{"compound": "reaction 1/2 [CoCl2]2(g) + 5 SiH3Cl(g) → CoSi2(s) + 1/2 SiCl4(g) + 5/2 SiCl2(g) + 15/2 H2(g)", "method": "optB88-vdW//rev-vdW-DF2", "remark": "this method missed its lab check, putting depositions too far uphill", "electronic reaction energy [eV]": -0.33, "reaction free energy with each gas at 1 bar (200 °C) [eV]": -3.15, "reaction free energy with each gas at 1 bar (300 °C) [eV]": -3.66, "reaction free energy with each gas at 1 bar (400 °C) [eV]": -4.18}
{"compound": "4H-silicon carbide", "system": "complex formed by an aluminum atom occupying a silicon lattice site and a carbon antisite on the silicon site (Al(Si)–C(Si)), 4H polytype, charge 0, spin 1/2, on the quasi-cubic site of Si and the quasi-cubic site of Si, about C1 symmetry, nucleus: C with 1 C at 1.68 Å and 3 Si at 1.93 to 1.94 Å, 2.6 Å from the atom with the most spin", "method": "HSE06 hybrid DFT", "principal ¹³C hyperfine value (smallest in size) [MHz]": 17.9, "principal ¹³C hyperfine value (middle in size) [MHz]": 18.1, "principal ¹³C hyperfine value (largest in size) [MHz]": 36.5, "core-polarization part of the isotropic ¹³C hyperfine coupling [MHz]": -6.39}
{"compound": "wurtzite GaN with 4.17% Sr and 4.17% Ti on the cation sublattice", "system": "0 GPa, one Ga44Sr2Ti2N48 quasirandom supercell, spatially uniform +P to −P switching through P6_3/mmc", "method": "DFT-LDA", "remark": "not checked against measurements", "switching barrier [meV per formula unit]": 430.1, "energy of the reversed state relative to the start, with the dopants left in place [meV per formula unit]": 4.0, "spontaneous polarization (half the charge switched along c) [μC/cm²]": 133.2}
{"compound": "HfO2", "space_group": "Pca21", "system": "Zr on Hf's site, charge -1, spin 1/2, about C1 symmetry, nucleus: O with 3 Hf at 2.12 to 2.24 Å and 1 Zr at 2.22 Å, 2.22 Å from the atom with the most spin", "method": "HSE06 hybrid DFT", "remark": "the electron may be partly the host's own", "isotropic ¹⁷O hyperfine coupling a [MHz]": -5.37, "axial ¹⁷O hyperfine coupling b (A∥ = a + 2b) [MHz]": -5.45, "quadrupole coupling eQVzz/h of ¹⁷O [MHz]": 1.26, "field-gradient asymmetry η": 0.81, "net spin on the atom (in its Voronoi cell) [electrons]": 0.069, "net s spin on the atom (in its PAW sphere) [electrons]": 0.001}
{"compound": "formation of [CrO3(C2H5NO2)] and H2O from [CrO2(OH)2] and C2H5NO2 in aqueous solution", "system": "ligand, in any protonation state: glycinate", "method": "ωB97M-V/C-PCM//B3LYP-D4 with no outer waters", "remark": "not checked against measurements, and ωB97M-V/SMD's mean absolute error on binding constants is 9.3 log units", "log10 of the equilibrium constant at 25 °C": 4.4}
{"compound": "cubic yttrium oxide", "system": "complex formed by a silicon atom occupying an yttrium lattice site and a silicon atom occupying an yttrium lattice site (Si(Y)–Si(Y)), charge +1, spin 1/2, on the Y site with 6 O at a mean 2.28 Å and the Y site with 6 O at a mean 2.28 Å, about C1 symmetry, nucleus: Y with 6 O at 2.25 to 2.81 Å, 3.82 Å from the atom with the most spin", "method": "r2SCAN on HSE06 geometries", "remark": "hardly checked against measurements for such a metal; this charge is never the stable one; the orbital term is left out, and may be large; the isotropic part lacks core polarization", "isotropic ⁸⁹Y hyperfine coupling a [MHz]": -64.9, "axial ⁸⁹Y hyperfine coupling b (A∥ = a + 2b) [MHz]": -5.57}
{"compound": "cubic ScAl", "space_group": "Pm-3m", "system": "rhenium diffusion by exchange with a vacancy, Al-site substitutional–vacancy pair, vacancy also on the Al site", "method": "PBEsol on r2SCAN geometries", "remark": "not checked against measurements", "solute-vacancy binding energy (positive if they attract) [eV]": -0.03}
{"compound": "gaseous Co(CO)(NO)(PMe3)", "system": "name: carbonyl(nitrosyl)(trimethylphosphine)cobalt", "method": "binary-encounter-Bethe (BEB) theory on G0W0 levels//ωB97X-D3(BJ)", "remark": "not checked against measurements; spin-contaminated", "total electron-impact ionization cross section at 8 eV [Å²]": 0.149, "total electron-impact ionization cross section at 10 eV [Å²]": 0.866, "total electron-impact ionization cross section at 12 eV [Å²]": 1.71, "total electron-impact ionization cross section at 15 eV [Å²]": 3.41, "total electron-impact ionization cross section at 20 eV [Å²]": 8.10, "total electron-impact ionization cross section at 30 eV [Å²]": 15.3}